First-principles data

| compound | system | theory | remark | Q_Bader of Ru (ground state) [e] | final-state partial charge on Ru from Bader analysis, including the charge of the core hole [e] |
|---|---|---|---|---|---|
| Ru(0001) slab with an ordered (2×2) overlayer of O adatoms in threefold hcp positions (¼ monolayer) | surface Ru atom (bonded to H and 9 Ru, and to C of the adsorbate; 1.0 Å below the adsorbate-free surface's top heavy atom) beside the adsorbed product of the step Ru(dmbd)(CO)3 → C9H9O3Ru* + H* (Ru(dmbd)(CO)3 dissociates at a C-H bond of one of the diene's methyls; dmbd = 2,3-dimethylbutadiene), coverage 0.99 per nm² | r²SCAN on r²SCAN+rVV10 geometries | the product may have lower forms | 0.15 | -0.17 |